{"formula": "elementary step N2H4* + Cl* ⟶ NH2NH* + HCl* on Cl-precovered Rh(211) at 5.6 Cl per nm²", "case": "1.07 nm² cell", "xc": "RPBE//rev-vdW-DF2", "activation energy Ea (reference: reactants adsorbed separately) [eV]": 1.60, "reverse activation barrier from the separately adsorbed products [eV]": 0.76, "transition-state energy relative to that on the clean surface, both referenced to the gas phase [eV]": 1.35}
{"formula": "CH2C(C)C(C)CH2/RuAl(110) with mixed Al/Ru termination", "xc": "rev-vdW-DF2", "shortest C-Ru distance (adsorbate C, surface Ru) [Å]": 1.90, "shortest C-Al distance (adsorbate C, surface Al) [Å]": 2.19, "largest C-C bond length inside the adsorbate [Å]": 1.52}
{"formula": "O-vacancy complex with 2 N in place of 2 neighboring O, near the interface between amorphous HfO2 and the amorphous InGaZn4O7 beneath it", "case": "0.6 Å into the amorphous InGaZn4O7 from interface 1", "xc": "DFT (r2SCAN)", "remark": "one site in one model; shallow levels aren't counted; involves a charge at which two N have bonded as N2 or its anion; the defect moves or rebonds away from this site; includes a wider rearrangement of the stack; a more oxidized form may be more stable", "equilibrium charge state for EF = E_VBM of a-InGaZn4O7 [e]": 6}
{"formula": "CH3CH2OH on Cp-precovered Mo(110) (2.3 Cp/nm²)", "case": "1.75 nm² cell", "xc": "rev-vdW-DF2", "Bader charge on the adsorbate (net) [e]": -0.11, "change in work function due to adsorption [eV]": -0.05, "harmonic ν_max of the adsorbate [cm-1]": 3152}
{"formula": "gas-phase dissociation Y(NH2)(NMe2)2 → Y(NH2)(NMe2) + NMe2", "xc": "CCSD(T)//ωB97X-D3(BJ)", "remark": "not checked against measurements", "bond dissociation energy at 0 K [eV]": 3.64}
{"formula": "amorphous In-Ga-Zn oxide (In:Ga:Zn = 2:3:1)", "case": "O atom (neighbours Ga at 1.90 Å (which has 3 O), Zn at 1.94 Å (4 O), In at 2.13 Å (5 O); 1.94 Å from the defect) at an O vacancy (charge 0; the missing O was bonded to 2 In, 1 Ga and 1 Zn; nearest metals Ga at 1.6 Å, In at 1.7 Å, Zn at 2.1 Å, In at 2.5 Å and In at 3.5 Å), 1 eV broadening, energy scale calibrated to ZnO's measured peak", "xc": "LAK with a full core hole on r2SCAN geometries", "remark": "such values missed their lab check; a learned potential made the glass", "leading-edge position of the O K-edge XAS at σ_abs = 0.25 Mb [eV]": 531.37, "centroid energy of the O K-edge absorption spectrum between 528 and 548 eV [eV]": 538.13, "position of the 1st of 3 absorption peaks at the O K edge [eV]": 533.0, "hν at the 2nd of 3 O K-edge absorption maxima [eV]": 535.2, "photon energy at the 3rd of 3 O K-edge absorption maxima [eV]": 540.2}
{"formula": "gas-phase protolytic ligand exchange between AlH(CH3)2 and CH3C(O)OH forming Al(CH3C(O)O)(CH3)2 and H2", "xc": "r2SCAN-D4//ωB97X-D3(BJ)", "remark": "the same calculation in ωB97M-V missed its lab check on activation energies", "enthalpy of activation at 298 K (singlet pathway, from separated reactants) [kJ/mol]": -136.2}
{"formula": "reaction Ti(HN(CH3)2)CpN* → TiCpN* + HN(CH3)2* on N/Ti-terminated TiN(100)", "xc": "harmonic transition-state theory on RPBE//rev-vdW-DF2", "remark": "a lower minimum than the products' lies just after the saddle", "log10 kb (s⁻¹ per site, unit coverages) at 300 °C": 2.6}
{"formula": "monoclinic zirconia", "sg": "P2_1/c", "case": "complex formed by an Al substitutional on Zr and a F substitutional on O, charge +1, spin 1/2, on the O site with 3 Zr at a mean 2.09 Å, about C1 symmetry, nucleus: Zr with 7 O at 2.03 to 2.32 Å, 2.13 Å from the atom with the most spin", "xc": "hybrid DFT (HSE06)", "remark": "a lower, rearranged state exists; the isotropic part is numerically unsure by about 3 MHz; the isotropic part lacks core polarization", "smallest-magnitude principal value of the ⁹¹Zr hyperfine tensor [MHz]": 12.7, "⁹¹Zr principal hyperfine coupling constant of intermediate magnitude [MHz]": 13.7, "largest-magnitude principal value of the ⁹¹Zr hyperfine tensor [MHz]": 14.9}
{"formula": "hydroxylated monoclinic HfO2(001) surface (7.6 bridging OH/nm²)", "case": "C atom (in C9H17N2Zr; bonded to 3 H and N; one of 3 alike) of the adsorbed product of the step O-H* + ZrCp(NMe2)3 → O-Zr(C5H5)(NMe2)2* + HNMe2, coverage 0.95 per nm²", "xc": "r2SCAN ΔSCF on r2SCAN+rVV10 geometries", "remark": "its lab check passed, but had no case like this; the product may have lower forms", "C 1s binding energy (referenced to the vacuum level of the adsorbate-free surface, calibrated to one measured line) [eV]": 290.19}
{"formula": "surface step SiN(CH3)2* + H* → HN(CH3)2* + Si* on Si-terminated HfSi(210) (axes b < c < a)", "xc": "r2SCAN+rVV10//rev-vdW-DF2", "remark": "not checked against measurements", "reaction energy with each species adsorbed separately [eV]": -0.19}
{"formula": "an extra Co atom in amorphous Ta2O5", "case": "charge +2, mean over cells", "xc": "DD-PBE0 on r2SCAN geometries", "remark": "not checked against measurements; a learned potential made the glass", "activation barrier for moving 10 Å from the ground-state site [eV]": 1.49}
{"formula": "beryllium-doped HfO2 in the polar Pca2_1 phase, Be on 3.12% of cation sites with compensating V_O on 1.56% of O sites", "case": "clamped to the polar phase's (111) plane at -2% biaxial strain, in its own lowest orientation, one quasi-random Hf31BeO63 cell", "xc": "DFT (LDA)", "remark": "not checked against measurements", "energy above the polar Pca2_1 film [meV per formula unit]": 0.1}
{"formula": "reaction Pt(CH3)2(CO)2* → Pt(CH3)(CO)2* + CH3* on Si-terminated PtSi(011) (axes b < a < c) precovered with 15.8 Si per nm²", "case": "1.58 nm² cell", "xc": "harmonic transition-state theory on RPBE//rev-vdW-DF2", "remark": "the surface itself rearranges; the barrier may be too high, as the path starts above the reactants' lowest state; the search may have missed a lower arrangement of the layer; may be too fast, as any rise to the separated fragments isn't counted", "200 °C forward rate constant, log10(k/s⁻¹)": 3.4, "300 °C forward rate constant, log10(k/s⁻¹)": 4.8, "400 °C forward rate constant, log10(k/s⁻¹)": 5.8}
{"formula": "B1 magnesium oxide", "case": "Ag substitutional on Mg, charge 0, spin 1/2, about D4h symmetry, nucleus: Mg with 6 O at 1.99 to 2.12 Å, 4.25 Å from the atom with the most spin, mean of 4 alike", "xc": "hybrid DFT (HSE06)", "²⁵Mg quadrupolar coupling constant CQ [MHz]": -5.71, "quadrupole asymmetry parameter": 0.06, "N↑ − N↓ in the atom's Voronoi cell [electrons]": 0.002, "atomic p spin population ρp (PAW sphere) [electrons]": 0.001}
{"formula": "amorphous In-Ga-Zn oxide (In:Ga:Zn = 5:1:6)", "case": "O atom (bonded to 3 In; 3.60 Å from the defect) at an O vacancy (charge 0; the missing O was bonded to 2 In and 2 Zn; nearest metals In at 1.8 Å, In at 1.9 Å, Zn at 2.0 Å, Zn at 2.6 Å and Ga at 3.7 Å)", "xc": "LAK on r2SCAN geometries", "remark": "such values missed their lab check; a learned potential made the glass", "¹⁷O NMR quadrupolar coupling parameter C_Q [MHz]": 3.98}